Simulation summary

crystal; system; method; remark; result
a shorted capacitor of tetragonal (P4mm) PbTiO3 (001) between VN(001) electrodes; 16 cation planes thick, ending in TiO2 below and PbO above, rock-salt VN strained to fit the film, abrupt single-domain model, polarized away from the top interface; r2SCAN+rVV10; "the same calculation in HSE06 missed its lab check; the electrode is strained by up to 5.3%; sensitive to the k-mesh; carriers spilled into the film in r2SCAN+rVV10, so barriers and fields reflect a pinned band edge, not the interface"; "φ_Bn at the interface where P points from the electrode into the film -0.16 eV; electron injection barrier at the electrode to which the polarization points -0.22 eV; depth of the valence-band maximum below the electrode Fermi level (P away from the interface) 2.17 eV; hole Schottky barrier height with polarization pointing toward the interface 2.23 eV"
the reaction CH2N* → CH2* + N* on Al/Cu-terminated η2-CuAl(001) (axes b < c < a); -; r2SCAN+rVV10//rev-vdW-DF2; not checked against measurements; reaction energy at infinite separation of the adsorbed species 0.00 eV
clean AlAs (110); "reaction AsH2C(CH3)3(g) → AsH2* + C(CH3)3* (dissociative adsorption; AsH2 goes to the As atom and C(CH3)3 to the Al atom) at two bonded surface atoms (bare Al and bare As), cell cross-section 1.36 nm² parallel to the surface"; r2SCAN+rVV10; -; "ZPE(adsorbed state before reaction) − ZPE(separated reactants) 0.03 eV; ΔZPE of reaction (separated reactants → product) -0.01 eV"
interstitial H near the interface of SiO2 on relaxed Si0.25Ge0.75(001); 0.4 Å into the Si0.25Ge0.75 from interface 1, bonded to 2 Si at charge +1, bonded to 1 Si at charge -1; HSE06; "one site in one model; its rebonding leaves an atom further out short of a bond; this method missed its lab check"; disproportionation energy U_eff for 2 D^q → D^(q+1) + D^(q−1), q = 0 -0.46 eV